Computed values

ReSSe in P-3m1, trigonal, two-dimensional (2D) nanosheet, 2-layer-thick film | PBE+D3(BJ) | ⟨d_NN⟩ 2.441 Å | vertical height h between the lowest and highest atoms 9.939 Å | average interlayer spacing 6.379 Å
HP3-SiS2 (110) surface, d_slab = 13.3 Å | DFT-LDA | ⟨d_NN⟩ 2.089 Å | slab thickness between the outermost nuclei 12.60 Å | shortest interatomic distance 1.940 Å
CuAu2Pt3 (100) surface in C2/m, monoclinic, d_slab = 12.9 Å | DFT (PBE) | ⟨d_NN⟩ 2.701 Å | slab thickness between the outermost nuclei 11.58 Å | shortest interatomic distance 2.654 Å
rock-salt HfN (110) surface, d_slab = 9.5 Å | DFT-LDA | ⟨d_NN⟩ 2.167 Å | slab thickness between the outermost nuclei 7.743 Å | shortest interatomic distance 2.125 Å
CuPt3 (110) surface in Pmmm, orthorhombic, d_slab = 6.8 Å | DFT (PBE) | ⟨d_NN⟩ 2.700 Å | slab thickness between the outermost nuclei 4.598 Å | shortest interatomic distance 2.666 Å
In (0001) surface in R-3m, rhombohedral, d_slab = 5.7 Å | DFT (PBE) | ⟨d_NN⟩ 3.353 Å | slab thickness between the outermost nuclei 2.780 Å | shortest interatomic distance 3.353 Å
CdMg4O5 (010) surface in Immm, orthorhombic, d_slab = 6.6 Å | DFT (PBE) | ⟨d_NN⟩ 2.147 Å | slab thickness between the outermost nuclei 4.700 Å | shortest interatomic distance 2.089 Å
PbBr2 in Cmce, orthorhombic, two-dimensional (2D) nanosheet, thickness 1 layer | rev-vdW-DF2 | ⟨d_NN⟩ 3.057 Å | vertical height h between the lowest and highest atoms 3.419 Å | unit-cell parameter a 4.390 Å